Simulation summary

compound & space group & functional & result \\
\hline
rhombohedral Pb$_{2}$ZrTiO$_{6}$ & #160 & HSE06 & calculated lowest direct bandgap 3.86 eV \\
Ca2Ga2O5 & Ima2 & r2SCAN & net spin moment 0.0 μB per atom \\